Crystal & Space group & Method & Result \\
\hline
CsP2RbZn2 & No. 164 & PET-OMAD-S (machine-learned potential) & shear modulus (Hill average) 27.31 GPa; Young's modulus (Hill average) 66.07 GPa; elastic constant C11 104.2 GPa; elastic constant C12 27.20 GPa; elastic constant C13 10.42 GPa; elastic constant C33 56.86 GPa \\
InRuZr6 & No. 148 & MACE-MPA-0 (machine-learned potential) & shear modulus (Hill average) 41.36 GPa; Young's modulus (Hill average) 108.7 GPa; elastic constant C11 156.5 GPa; elastic constant C12 61.25 GPa; elastic constant C13 72.36 GPa; elastic constant C33 151.2 GPa \\
Cu2NiPt & No. 99 & MACE-MPA-0 (machine-learned potential) & shear modulus (Hill average) 69.98 GPa; Young's modulus (Hill average) 184.9 GPa; elastic constant C11 291.9 GPa; elastic constant C12 90.76 GPa; elastic constant C13 148.9 GPa; elastic constant C33 195.6 GPa \\
Mg3HgSe4 & P-43m & PET-OMat-S (machine-learned potential) & shear modulus (Hill average) 14.55 GPa; Young's modulus (Hill average) 39.27 GPa; elastic constant C11 54.82 GPa; elastic constant C12 37.80 GPa; elastic constant C44 20.84 GPa; highest zone-centre vibration of the computed cell 284.3 cm⁻¹ \\